DFT (r2SCAN) predicts that full-Heusler Co2ZrGa [Fm-3m, no. 225] has a ρ of 8.29 g/cc, a decomposition energy ΔE_d (compound minus competing phases) of -39 meV atom⁻¹, a cohesive energy per atom of 4.93 eV atom⁻¹ and an electronic DOS g(E_F) of 0.25 per eV per atom.
DFT (r2SCAN) gives Nb4CoP [P4/mcc, no. 124] a ρ of 8.18 g/cc, a cohesive energy per atom of 6.09 eV atom⁻¹ and an electronic DOS g(E_F) of 0.762 per eV per atom. Experimentally, Nb4CoP (P4/mcc) has a density of 8.2 g/cm³ (Nb4CoSi type, X-ray density, X-ray diffraction).
DFT-PBE predicts that La2RhAsTe [P63/mmc] has a ρ of 7.13 g/cc, a cohesive energy per atom of 5.34 eV atom⁻¹ and an electronic DOS g(E_F) of 0.05 per eV per atom.
r2SCAN+U predicts that Tl2MnPdF6 [Fm-3m] has a ρ of 7.32 g/cc and a decomposition energy ΔE_d (compound minus competing phases) of 17 meV atom⁻¹.
DFT-PBE gives Na4UO5 [I4/m, no. 87] a ρ of 4.96 g/cc, a decomposition energy ΔE_d (compound minus competing phases) of -55 meV atom⁻¹ and a cohesive energy per atom of 4.95 eV atom⁻¹.
DFT (r2SCAN) predicts that L12 LaTl3 has a ρ of 10.86 g/cc, a decomposition energy ΔE_d (compound minus competing phases) of -65 meV atom⁻¹, a cohesive energy per atom of 2.97 eV atom⁻¹ and an electronic DOS g(E_F) of 0.54 per eV per atom.
DFT (r2SCAN) gives ThVO4F [Pnma, no. 62] a ρ of 5.51 g/cc, a decomposition energy ΔE_d (compound minus competing phases) of -33 meV atom⁻¹ and a cohesive energy per atom of 6.71 eV atom⁻¹.
r2SCAN+U gives Mn4Al5Cr3O16 [P2, no. 3] a ρ of 4.46 g/cc.
DFT (r2SCAN) gives Cs4MgBi2 [R-3m, no. 166] a ρ of 3.87 g/cc, a decomposition energy ΔE_d (compound minus competing phases) of 38 meV atom⁻¹ and a cohesive energy per atom of 1.80 eV atom⁻¹.
DFT-PBE predicts that BaY3O5 [Cmcm, no. 63] has a ρ of 5.69 g/cc, a decomposition energy ΔE_d (compound minus competing phases) of 121 meV atom⁻¹, a cohesive energy per atom of 6.49 eV atom⁻¹ and an electronic DOS g(E_F) of 0.17 per eV per atom.
DFT (r2SCAN) predicts that Hf6Ni8Be15 [Fm-3m, no. 225] has a ρ of 8.54 g/cc, a decomposition energy ΔE_d (compound minus competing phases) of -11 meV atom⁻¹, a cohesive energy per atom of 4.99 eV atom⁻¹ and an electronic DOS g(E_F) of 0.54 per eV per atom.
r2SCAN+rVV10 gives KNiH3 [P63/mmc, no. 194] a ρ of 2.73 g/cc, a decomposition energy ΔE_d (compound minus competing phases) of 6 meV atom⁻¹, a cohesive energy per atom of 2.82 eV atom⁻¹ and an electronic DOS g(E_F) of 0.16 per eV per atom.
r2SCAN+rVV10 gives KCN [I4mm] a ρ of 1.67 g/cc and a cohesive energy per atom of 4.86 eV atom⁻¹. Measurements on KCN (cubic, Fm-3m) find a density of 1.52 g/cm³ (298 K).
r2SCAN+U gives LiMnCl3 [R3c, no. 161] a ρ of 2.73 g/cc and a decomposition energy ΔE_d (compound minus competing phases) of 16 meV atom⁻¹.
DFT (r2SCAN) gives NaSbO3 [Imma, no. 74] a ρ of 5.60 g/cc, a decomposition energy ΔE_d (compound minus competing phases) of 62 meV atom⁻¹ and a cohesive energy per atom of 4.16 eV atom⁻¹. In the lab, NaSbO3 (R-3) shows a density of 4.8 g/cm³ (powder, commercial grade, about 95% pure).
DFT-PBE predicts that CsCrBr4 [C2/c, no. 15] has a ρ of 3.03 g/cc, a decomposition energy ΔE_d (compound minus competing phases) of 48 meV atom⁻¹ and a cohesive energy per atom of 2.86 eV atom⁻¹.
DFT (r2SCAN) predicts that RbBa2Nb3O10 [P1] has a ρ of 5.66 g/cc, a decomposition energy ΔE_d (compound minus competing phases) of 31 meV atom⁻¹ and a cohesive energy per atom of 6.30 eV atom⁻¹.
r2SCAN+U gives LiMnSn2O6 [C2/m, no. 12] a ρ of 5.19 g/cc and a decomposition energy ΔE_d (compound minus competing phases) of 139 meV atom⁻¹.
r2SCAN+rVV10 predicts that PbSe [R3m, no. 160] has a ρ of 7.33 g/cc, a decomposition energy ΔE_d (compound minus competing phases) of 171 meV atom⁻¹ and a cohesive energy per atom of 3.40 eV atom⁻¹. In experiments on PbSe (Fm-3m), the cohesive energy is 523 kJ/mol (heats of formation). In experiments on PbSe (cubic, Fm-3m), the density is 8.15 g/cm³.
r2SCAN+rVV10 gives CaMnIrO6 [P21, no. 4] a ρ of 6.40 g/cc, a decomposition energy ΔE_d (compound minus competing phases) of 139 meV atom⁻¹, a cohesive energy per atom of 5.07 eV atom⁻¹ and an electronic DOS g(E_F) of 0.06 per eV per atom.
DFT (r2SCAN) predicts that Mn2CrNbO6 [R3, no. 146] has a ρ of 5.27 g/cc and a cohesive energy per atom of 5.76 eV atom⁻¹.
DFT (r2SCAN) gives HfRhSn [F-43m] a ρ of 10.62 g/cc, a cohesive energy per atom of 5.77 eV atom⁻¹ and an electronic DOS g(E_F) of 1.19 per eV per atom.
DFT-PBEsol gives NaLaO2 [I41/amd, no. 141] a ρ of 4.98 g/cc.
r2SCAN+U+rVV10 predicts that Mn2(OH)F3 [Pm, no. 6] has a ρ of 3.87 g/cc.
DFT-PBE gives Sr2SeI2 [P-3m1, no. 164] a ρ of 3.93 g/cc, a decomposition energy ΔE_d (compound minus competing phases) of 17 meV atom⁻¹ and a cohesive energy per atom of 3.54 eV atom⁻¹.
DFT-PBE gives K3Au2 [P-3m1, no. 164] a ρ of 4.34 g/cc, a decomposition energy ΔE_d (compound minus competing phases) of 2 meV atom⁻¹, a cohesive energy per atom of 1.98 eV atom⁻¹ and an electronic DOS g(E_F) of 0.63 per eV per atom.
r2SCAN+U+rVV10 gives MnCrBr4 [P21212] a ρ of 4.45 g/cc and a decomposition energy ΔE_d (compound minus competing phases) of 40 meV atom⁻¹.
DFT (r2SCAN) gives TmScS3 [R32] a ρ of 4.54 g/cc and a decomposition energy ΔE_d (compound minus competing phases) of 34 meV atom⁻¹.
DFT (r2SCAN) gives Pd6Sn2Si [P-62m, no. 189] a ρ of 10.37 g/cc, a decomposition energy ΔE_d (compound minus competing phases) of -29 meV atom⁻¹, a cohesive energy per atom of 4.59 eV atom⁻¹ and an electronic DOS g(E_F) of 0.20 per eV per atom.
r2SCAN+rVV10 predicts that fluorite CdF2 [Fm-3m, no. 225] has a ρ of 6.47 g/cc, a decomposition energy ΔE_d (compound minus competing phases) of -869 meV atom⁻¹ and a cohesive energy per atom of 3.56 eV atom⁻¹. When it is measured, the density is 6.33 g/cm³ (298 K) and the cohesive energy is 3.32 eV per atom (heats of formation).
DFT (r2SCAN) predicts that NpAsS [P4/nmm, no. 129] has a ρ of 8.87 g/cc and a cohesive energy per atom of 5.00 eV atom⁻¹.
r2SCAN+U+rVV10 gives MnWI5 [C2221, no. 20] a ρ of 5.54 g/cc.